| crystal | method | remark | energy of the proposed path's top above the adsorbed reactant [eV] | energy of the proposed path's top relative to the gas-phase reactant [eV] |
|---|---|---|---|---|
| reaction Al(CH3CH(CH2)CH3)2(Cp)* → Al(CH3CH(CH2)CH3)2* + (Cp)* on Al-terminated θ-CuAl2(001) | optB88-vdW//rev-vdW-DF2 | the same calculation in rev-vdW-DF2 missed its lab check; an earlier saddle may be higher; no saddle was found on the path; the top lies below the separated reactants or products | -0.03 | -1.44 |
| elementary step AlH(CH3)Br* + * → AlH(CH3)* + Br* on Al3Ta(110) with Al termination | rev-vdW-DF2 | this method missed its lab check; no saddle was found on the path; the top lies below the separated reactants or products | 0.30 | -1.76 |